First-principles data

At the r2SCAN+rVV10 level, NiCp2 adsorbed on Si(100)-(2×1), with one Cl on each dimer atom (undissociated, 0.85 molecules/nm²) (remark: the gap nearly closes, so it's sensitive to the cell and method) shows a shortest nonbonded H···Cl distance between adsorbate H and surface Cl of 2.92 Å and a largest Ni-C bond length change upon adsorption of -0.020 Å.